Relaxed structures from a DFT study of interstitial Na at the Frank partial of interstitial type in Si (Fd-3m)

They can include metastable forms and reference structures, such as a clean host or a free molecule. Learned potentials proposed many of the starting structures, and made any amorphous part.

The defect in the dipole's cell (NaSi624, charge +1), relaxed in r2SCAN:
625
Lattice="20.0514 -20.3168 -0.0005 20.2121 20.3168 -0.0013 0 0 15.3992" pbc="T T T"
Si 25.356 -12.394 0.019
Si 18.642 -9.759 0.018
Si 14.111 -9.166 0.004
Si 20.89 -9.012 0.039
Si 14.128 -6.774 0.043
Si 25.557 6.786 0.044
Si 18.796 9.021 0.037
Si 25.577 9.178 0.003
Si 21.044 9.77 0.017
Si 14.336 12.405 0.017
Si 25.365 -10.052 0.057
Si 27.65 -9.525 0.101
Si 27.64 -7.144 0.114
Si 20.909 -6.661 0.079
Si 29.914 -6.594 0.125
Si 23.187 -5.974 0.098
Si 16.361 -5.899 0.067
Si 29.89 -4.209 0.146
Si 23.215 -3.598 0.135
Si 16.373 -3.519 0.118
Si 11.796 -2.813 0.12
Si 18.649 -2.738 0.129
Si 21.029 2.751 0.13
Si 27.888 2.827 0.125
Si 23.307 3.532 0.12
Si 16.447 3.606 0.14
Si 23.323 5.912 0.068
Si 16.491 5.982 0.099
Si 9.775 6.564 0.131
Si 18.769 6.67 0.079
Si 12.039 7.144 0.118
Si 12.036 9.526 0.101
Si 14.319 10.06 0.057
Si 25.494 -2.884 0.151
Si 18.702 -0.365 0.193
Si 20.977 0.379 0.194
Si 14.161 2.896 0.167
Si 9.758 4.167 0.176
Si 25.508 -0.463 0.278
Si 14.171 0.475 0.279
Si 11.912 -0.294 0.424
Si 27.769 0.308 0.428
Si 8.306 -1.34 1.472
Si 31.394 1.337 1.482
Na 31.018 -2.052 1.603
Si 6.019 -1.137 1.596
Si 33.793 -1.098 1.647
Si 33.685 1.16 1.598
Si 19.757 -19.146 1.748
Si 35.887 -1.951 1.739
Si 5.959 1.125 1.655
Si 3.851 1.956 1.737
Si 37.823 1.983 1.729
Si 22.1 18.348 1.73
Si 19.955 19.16 1.746
Si 17.565 -15.993 1.835
Si 6.388 -4.771 1.84
Si 8.504 -3.637 1.839
Si 31.189 3.643 1.837
Si 33.308 4.78 1.838
Si 19.94 15.214 1.849
Si 22.135 16.006 1.832
Si 24.121 -16.06 1.868
Si 19.759 -15.203 1.853
Si 26.441 -13.25 1.944
Si 13.078 -13.209 1.868
Si 19.751 -12.873 1.897
Si 15.261 -12.233 1.888
Si 21.985 -12.148 1.919
Si 15.267 -9.875 1.926
Si 10.805 -9.578 1.892
Si 17.495 -9.019 1.947
Si 10.852 -7.198 1.888
Si 33.325 -4.716 1.879
Si 35.627 -4.246 1.86
Si 6.364 4.74 1.897
Si 28.836 7.207 1.889
Si 22.192 9.03 1.945
Si 28.884 9.587 1.891
Si 24.42 9.886 1.925
Si 17.706 12.155 1.915
Si 24.431 12.243 1.885
Si 19.941 12.883 1.894
Si 26.613 13.22 1.865
Si 13.248 13.27 1.94
Si 28.736 -10.438 2.031
Si 21.998 -9.815 1.961
Si 24.272 -9.194 1.985
Si 31.001 -7.496 2.044
Si 24.28 -6.835 2.021
Si 17.509 -6.657 1.988
Si 26.559 -6.232 2.048
Si 12.972 -6.033 1.971
Si 19.771 -5.883 2.008
Si 12.962 -3.595 2.035
Si 26.72 3.61 2.039
Si 19.911 5.894 2.007
Si 26.714 6.047 1.972
Si 13.105 6.21 2.047
Si 22.173 6.669 1.989
Si 15.384 6.83 2.02
Si 8.693 7.499 2.041
Si 15.408 9.193 1.983
Si 17.683 9.82 1.959
Si 10.953 10.442 2.031
Si 26.496 -3.833 2.087
Si 19.799 -3.519 2.05
Si 22.085 -2.787 2.07
Si 15.221 -2.736 2.05
Si 22.115 -0.41 2.126
Si 17.564 0.423 2.125
Si 17.589 2.8 2.068
Si 24.46 2.75 2.052
Si 10.791 3.159 2.135
Si 19.877 3.531 2.05
Si 13.068 3.803 2.083
Si 28.739 -3.229 2.172
Si 15.299 -0.34 2.177
Si 24.382 0.355 2.178
Si 10.878 0.721 2.423
Si 28.734 -0.698 2.474
Si 8.831 -0.069 3.334
Si 30.852 0.117 3.389
Si 5.045 -1.929 3.543
Si 34.669 1.947 3.544
Si 32.63 -1.528 3.646
Si 2.891 -1.159 3.645
Si 36.822 1.176 3.646
Si 7.159 1.596 3.574
Si 20.768 -18.341 3.677
Si 36.868 -1.136 3.665
Si 2.853 1.154 3.661
Si 18.949 18.354 3.677
Si 20.836 -15.999 3.774
Si 23.052 -15.261 3.796
Si 16.471 -15.226 3.766
Si 16.429 -12.905 3.809
Si 23.078 -12.948 3.841
Si 18.642 -12.099 3.826
Si 11.951 -10.234 3.817
Si 9.705 -6.544 3.802
Si 5.185 -4.219 3.755
Si 9.727 -4.153 3.787
Si 32.253 -3.837 3.819
Si 7.446 3.882 3.818
Si 29.967 4.161 3.789
Si 34.513 4.236 3.754
Si 29.986 6.554 3.803
Si 32.12 7.718 3.796
Si 27.737 10.245 3.816
Si 21.051 12.11 3.823
Si 27.783 12.61 3.794
Si 23.264 12.918 3.806
Si 16.616 12.959 3.837
Si 23.229 15.239 3.763
Si 16.646 15.272 3.79
Si 18.864 16.012 3.769
Si 25.358 -12.391 3.87
Si 25.368 -10.048 3.908
Si 18.642 -9.759 3.868
Si 14.111 -9.166 3.854
Si 20.89 -9.011 3.89
Si 14.128 -6.774 3.892
Si 20.909 -6.661 3.93
Si 16.361 -5.899 3.917
Si 23.323 5.912 3.918
Si 16.491 5.982 3.949
Si 18.77 6.67 3.928
Si 25.557 6.786 3.894
Si 18.796 9.021 3.887
Si 25.577 9.178 3.853
Si 21.044 9.77 3.866
Si 14.319 10.06 3.904
Si 14.336 12.405 3.864
Si 27.654 -9.518 3.953
Si 27.648 -7.134 3.973
Si 29.917 -6.557 3.981
Si 23.187 -5.973 3.953
Si 29.923 -4.155 4.033
Si 23.212 -3.596 4
Si 16.373 -3.519 3.968
Si 25.49 -2.883 4.04
Si 11.796 -2.813 3.97
Si 18.649 -2.737 3.98
Si 18.702 -0.365 4.043
Si 20.977 0.379 4.044
Si 21.029 2.751 3.98
Si 27.886 2.841 3.98
Si 14.161 2.896 4.017
Si 23.306 3.532 3.97
Si 16.447 3.606 3.99
Si 9.758 4.167 4.026
Si 9.775 6.564 3.981
Si 12.039 7.144 3.969
Si 12.036 9.526 3.952
Si 25.498 -0.458 4.139
Si 14.171 0.475 4.129
Si 11.912 -0.294 4.274
Si 27.75 0.336 4.324
Si 8.308 -1.34 5.321
Si 6.021 -1.137 5.445
Si 31.41 1.373 5.362
Si 5.96 1.125 5.504
Si 33.699 1.175 5.458
Si 19.759 -19.145 5.598
Si 35.888 -1.95 5.594
Si 33.799 -1.08 5.572
Si 3.852 1.957 5.586
Si 37.826 1.985 5.582
Si 22.102 18.348 5.58
Si 19.957 19.161 5.598
Si 24.121 -16.06 5.718
Si 17.566 -15.991 5.686
Si 19.761 -15.201 5.703
Si 13.08 -13.203 5.719
Si 19.754 -12.87 5.747
Si 15.263 -12.229 5.738
Si 10.805 -9.577 5.741
Si 10.852 -7.197 5.737
Si 6.388 -4.771 5.689
Si 33.33 -4.728 5.74
Si 35.628 -4.245 5.712
Si 8.505 -3.637 5.689
Si 31.19 3.667 5.699
Si 6.364 4.741 5.747
Si 33.313 4.789 5.692
Si 28.836 7.208 5.738
Si 28.884 9.588 5.74
Si 24.431 12.243 5.735
Si 19.941 12.883 5.743
Si 26.613 13.22 5.715
Si 19.941 15.214 5.698
Si 22.135 16.006 5.682
Si 26.442 -13.25 5.794
Si 21.988 -12.143 5.769
Si 15.268 -9.873 5.776
Si 22.005 -9.808 5.811
Si 24.281 -9.181 5.836
Si 17.496 -9.018 5.797
Si 17.51 -6.657 5.839
Si 12.972 -6.032 5.821
Si 26.713 6.05 5.824
Si 22.173 6.669 5.839
Si 22.192 9.03 5.795
Si 15.407 9.194 5.831
Si 17.683 9.819 5.808
Si 24.42 9.886 5.774
Si 17.706 12.154 5.765
Si 13.249 13.261 5.787
Si 28.737 -10.437 5.881
Si 30.998 -7.491 5.891
Si 24.298 -6.818 5.872
Si 26.579 -6.199 5.899
Si 19.771 -5.882 5.859
Si 26.612 -3.792 5.938
Si 12.962 -3.595 5.885
Si 19.796 -3.518 5.904
Si 22.079 -2.786 5.927
Si 15.221 -2.736 5.9
Si 17.59 2.8 5.918
Si 24.459 2.751 5.904
Si 19.877 3.531 5.9
Si 26.718 3.615 5.895
Si 13.068 3.803 5.932
Si 19.911 5.894 5.857
Si 13.105 6.21 5.896
Si 15.384 6.83 5.87
Si 8.693 7.499 5.891
Si 10.952 10.446 5.88
Si 28.89 -3.14 5.992
Si 22.11 -0.41 5.98
Si 15.299 -0.34 6.027
Si 17.564 0.424 5.975
Si 24.374 0.356 6.037
Si 10.791 3.159 5.985
Si 28.81 -0.702 6.294
Si 10.878 0.721 6.273
Si 8.83 -0.07 7.184
Si 30.864 0.083 7.199
Si 5.048 -1.929 7.392
Si 32.534 -1.584 7.433
Si 7.158 1.596 7.424
Si 34.673 1.959 7.405
Si 20.772 -18.34 7.526
Si 2.896 -1.159 7.493
Si 36.872 -1.138 7.518
Si 2.856 1.154 7.511
Si 36.823 1.176 7.496
Si 18.953 18.354 7.529
Si 20.837 -15.998 7.623
Si 23.052 -15.26 7.646
Si 16.474 -15.221 7.617
Si 5.186 -4.219 7.604
Si 9.726 -4.153 7.637
Si 29.961 4.171 7.645
Si 34.517 4.245 7.609
Si 32.119 7.721 7.646
Si 27.783 12.61 7.644
Si 23.231 15.238 7.612
Si 16.649 15.272 7.64
Si 18.866 16.012 7.619
Si 16.432 -12.901 7.659
Si 23.079 -12.947 7.691
Si 25.358 -12.39 7.719
Si 18.645 -12.096 7.676
Si 11.951 -10.232 7.668
Si 18.645 -9.756 7.718
Si 14.111 -9.165 7.704
Si 20.893 -9.008 7.739
Si 14.128 -6.773 7.743
Si 9.704 -6.544 7.652
Si 32.244 -3.87 7.659
Si 7.446 3.882 7.668
Si 29.983 6.561 7.656
Si 25.556 6.788 7.746
Si 18.796 9.021 7.736
Si 25.577 9.179 7.703
Si 21.044 9.77 7.716
Si 27.738 10.245 7.666
Si 21.052 12.11 7.672
Si 14.337 12.403 7.713
Si 23.265 12.917 7.656
Si 16.616 12.958 7.686
Si 25.37 -10.047 7.758
Si 27.654 -9.517 7.801
Si 27.649 -7.134 7.818
Si 20.914 -6.658 7.779
Si 29.913 -6.552 7.829
Si 23.193 -5.969 7.801
Si 16.361 -5.899 7.767
Si 23.233 -3.593 7.842
Si 16.372 -3.518 7.819
Si 11.796 -2.813 7.819
Si 18.647 -2.737 7.832
Si 21.028 2.752 7.83
Si 27.89 2.83 7.826
Si 23.306 3.533 7.822
Si 16.447 3.606 7.839
Si 23.323 5.913 7.768
Si 16.491 5.982 7.798
Si 9.775 6.564 7.831
Si 18.77 6.67 7.778
Si 12.039 7.145 7.818
Si 12.036 9.528 7.8
Si 14.319 10.059 7.754
Si 29.932 -4.154 7.875
Si 25.519 -2.883 7.871
Si 18.701 -0.365 7.894
Si 20.975 0.38 7.897
Si 14.161 2.896 7.867
Si 9.757 4.167 7.876
Si 25.511 -0.461 7.985
Si 14.171 0.475 7.979
Si 11.912 -0.294 8.124
Si 27.769 0.313 8.14
Si 8.307 -1.34 9.172
Si 31.398 1.36 9.177
Si 6.021 -1.137 9.296
Si 33.753 -1.108 9.344
Si 33.685 1.153 9.295
Si 19.763 -19.145 9.447
Si 35.86 -1.946 9.433
Si 5.96 1.124 9.354
Si 3.851 1.957 9.437
Si 37.831 1.985 9.429
Si 22.109 18.347 9.427
Si 19.968 19.162 9.442
Si 17.568 -15.99 9.535
Si 6.388 -4.771 9.539
Si 8.505 -3.637 9.539
Si 31.191 3.655 9.542
Si 33.307 4.791 9.54
Si 19.943 15.212 9.547
Si 22.138 16.006 9.531
Si 24.121 -16.06 9.568
Si 19.762 -15.2 9.553
Si 13.078 -13.201 9.568
Si 26.441 -13.25 9.643
Si 19.755 -12.869 9.597
Si 15.263 -12.229 9.588
Si 21.989 -12.142 9.618
Si 15.269 -9.872 9.625
Si 10.805 -9.576 9.592
Si 17.497 -9.017 9.646
Si 10.852 -7.197 9.588
Si 33.335 -4.732 9.581
Si 35.63 -4.245 9.561
Si 6.364 4.741 9.597
Si 28.835 7.211 9.59
Si 22.192 9.031 9.645
Si 28.883 9.59 9.592
Si 24.42 9.887 9.625
Si 17.708 12.153 9.613
Si 24.431 12.244 9.585
Si 19.942 12.882 9.593
Si 26.614 13.219 9.565
Si 13.25 13.259 9.637
Si 28.737 -10.437 9.729
Si 22.007 -9.807 9.66
Si 24.282 -9.18 9.685
Si 30.998 -7.49 9.735
Si 24.301 -6.817 9.721
Si 17.511 -6.656 9.688
Si 26.581 -6.199 9.746
Si 12.972 -6.032 9.671
Si 19.773 -5.881 9.707
Si 12.961 -3.595 9.735
Si 19.802 -3.517 9.75
Si 26.722 3.609 9.741
Si 19.911 5.895 9.707
Si 26.714 6.047 9.674
Si 13.105 6.209 9.745
Si 22.173 6.669 9.689
Si 15.385 6.828 9.719
Si 8.693 7.499 9.74
Si 15.408 9.191 9.68
Si 17.683 9.818 9.658
Si 10.952 10.447 9.728
Si 26.616 -3.791 9.783
Si 28.895 -3.145 9.834
Si 22.089 -2.786 9.769
Si 15.219 -2.735 9.75
Si 22.118 -0.41 9.828
Si 17.562 0.424 9.826
Si 24.462 2.75 9.753
Si 17.589 2.801 9.768
Si 10.791 3.158 9.835
Si 19.876 3.532 9.75
Si 13.068 3.802 9.782
Si 15.298 -0.339 9.877
Si 24.384 0.354 9.883
Si 28.812 -0.707 10.133
Si 10.878 0.72 10.123
Si 8.83 -0.07 11.034
Si 30.868 0.082 11.03
Si 5.047 -1.929 11.243
Si 32.538 -1.588 11.245
Si 34.674 1.956 11.23
Si 2.894 -1.159 11.345
Si 36.88 -1.14 11.343
Si 36.824 1.174 11.341
Si 7.158 1.595 11.274
Si 20.77 -18.341 11.378
Si 2.854 1.154 11.362
Si 18.96 18.352 11.366
Si 20.836 -15.999 11.473
Si 23.052 -15.261 11.496
Si 16.474 -15.222 11.465
Si 16.432 -12.901 11.508
Si 23.078 -12.947 11.54
Si 18.644 -12.096 11.525
Si 11.951 -10.232 11.518
Si 9.704 -6.543 11.503
Si 5.186 -4.219 11.455
Si 9.726 -4.153 11.487
Si 32.243 -3.871 11.496
Si 7.446 3.882 11.518
Si 29.964 4.165 11.49
Si 34.516 4.242 11.451
Si 29.985 6.556 11.504
Si 32.119 7.72 11.496
Si 27.737 10.246 11.518
Si 21.052 12.11 11.523
Si 27.783 12.61 11.495
Si 23.264 12.918 11.506
Si 16.618 12.956 11.534
Si 23.23 15.239 11.463
Si 16.654 15.27 11.484
Si 18.87 16.011 11.467
Si 25.357 -12.391 11.569
Si 25.369 -10.048 11.607
Si 18.645 -9.757 11.567
Si 14.111 -9.165 11.553
Si 20.893 -9.009 11.588
Si 14.128 -6.773 11.592
Si 20.914 -6.658 11.628
Si 23.192 -5.97 11.648
Si 16.361 -5.899 11.616
Si 23.323 5.912 11.618
Si 16.491 5.983 11.649
Si 18.769 6.67 11.628
Si 25.557 6.786 11.594
Si 18.796 9.021 11.587
Si 25.577 9.178 11.553
Si 12.036 9.524 11.648
Si 21.044 9.77 11.567
Si 14.321 10.054 11.603
Si 14.34 12.396 11.558
Si 27.653 -9.519 11.65
Si 27.648 -7.137 11.665
Si 29.912 -6.556 11.675
Si 29.932 -4.159 11.718
Si 23.231 -3.594 11.689
Si 16.372 -3.518 11.667
Si 25.517 -2.883 11.714
Si 11.795 -2.813 11.67
Si 18.648 -2.737 11.677
Si 18.702 -0.365 11.742
Si 20.976 0.38 11.743
Si 21.029 2.751 11.679
Si 27.893 2.826 11.675
Si 14.161 2.896 11.717
Si 23.307 3.532 11.67
Si 16.446 3.607 11.69
Si 9.757 4.166 11.725
Si 9.775 6.563 11.68
Si 12.039 7.143 11.667
Si 25.516 -0.463 11.835
Si 14.171 0.475 11.829
Si 11.912 -0.294 11.974
Si 27.78 0.306 11.986
Si 8.307 -1.34 13.022
Si 31.409 1.358 13.006
Si 6.021 -1.137 13.146
Si 33.816 -1.09 13.108
Si 33.696 1.169 13.131
Si 5.96 1.124 13.204
Si 19.757 -19.146 13.297
Si 35.901 -1.953 13.269
Si 3.851 1.956 13.287
Si 37.823 1.983 13.279
Si 22.101 18.348 13.279
Si 19.956 19.16 13.293
Si 24.121 -16.061 13.418
Si 17.566 -15.992 13.384
Si 19.76 -15.202 13.403
Si 13.079 -13.206 13.417
Si 19.753 -12.871 13.446
Si 15.262 -12.231 13.437
Si 10.805 -9.577 13.442
Si 10.852 -7.198 13.438
Si 6.388 -4.771 13.39
Si 33.346 -4.748 13.399
Si 35.639 -4.248 13.406
Si 8.504 -3.637 13.389
Si 31.191 3.652 13.391
Si 6.364 4.74 13.446
Si 33.31 4.784 13.387
Si 28.836 7.208 13.439
Si 28.884 9.588 13.441
Si 24.431 12.243 13.435
Si 19.941 12.883 13.443
Si 26.613 13.22 13.415
Si 19.942 15.214 13.398
Si 22.136 16.006 13.382
Si 26.441 -13.251 13.493
Si 21.988 -12.144 13.468
Si 15.268 -9.874 13.475
Si 22.004 -9.809 13.51
Si 24.28 -9.183 13.534
Si 17.496 -9.018 13.496
Si 17.51 -6.657 13.537
Si 12.972 -6.033 13.52
Si 26.714 6.045 13.522
Si 22.173 6.669 13.538
Si 22.192 9.03 13.495
Si 15.408 9.193 13.533
Si 17.683 9.819 13.508
Si 24.42 9.886 13.474
Si 17.707 12.154 13.464
Si 13.253 13.247 13.483
Si 28.736 -10.44 13.578
Si 31.001 -7.501 13.576
Si 24.297 -6.82 13.57
Si 26.578 -6.202 13.592
Si 19.771 -5.882 13.556
Si 26.606 -3.795 13.627
Si 12.962 -3.595 13.585
Si 19.797 -3.519 13.597
Si 22.081 -2.787 13.613
Si 15.221 -2.736 13.6
Si 24.461 2.749 13.602
Si 17.589 2.8 13.618
Si 19.877 3.531 13.6
Si 26.721 3.607 13.587
Si 13.068 3.803 13.632
Si 19.911 5.894 13.557
Si 13.105 6.21 13.596
Si 15.384 6.83 13.571
Si 8.692 7.497 13.59
Si 10.952 10.439 13.576
Si 28.884 -3.15 13.673
Si 22.114 -0.411 13.675
Si 15.299 -0.34 13.727
Si 17.564 0.424 13.675
Si 24.38 0.353 13.726
Si 10.791 3.159 13.685
Si 28.834 -0.71 13.989
Si 10.878 0.721 13.973
Si 8.83 -0.07 14.884
Si 30.919 0.069 14.861
Si 32.675 -1.586 15.025
Si 5.045 -1.929 15.093
Si 7.159 1.596 15.124
Si 34.662 1.946 15.09
Si 20.768 -18.342 15.227
Si 2.891 -1.159 15.195
Si 36.865 -1.138 15.206
Si 2.853 1.154 15.211
Si 36.816 1.174 15.193
Si 18.948 18.354 15.223
Si 20.835 -16 15.323
Si 23.051 -15.263 15.345
Si 16.471 -15.226 15.315
Si 5.185 -4.218 15.305
Si 9.726 -4.153 15.337
Si 32.253 -3.897 15.305
Si 29.963 4.16 15.338
Si 34.514 4.235 15.302
Si 32.119 7.717 15.345
Si 27.783 12.609 15.345
Si 23.23 15.239 15.313
Si 16.65 15.271 15.339
Si 18.866 16.013 15.319
Si 16.429 -12.905 15.358
Si 23.076 -12.949 15.39
Si 18.642 -12.099 15.375
Si 11.951 -10.235 15.367
Si 9.704 -6.544 15.352
Si 7.446 3.882 15.368
Si 29.985 6.553 15.353
Si 27.737 10.245 15.367
Si 21.051 12.11 15.373
Si 23.264 12.918 15.356
Si 16.616 12.958 15.386
